Calculated properties

CaSn3Se4 (Pm-3m, cubic) | DFT-HSE06 (remark: doubtful: it includes the strain energy of another functional's geometry) | mixing enthalpy with respect to Fm-3m SnSe and Fm-3m CaSe: 54.38 meV/atom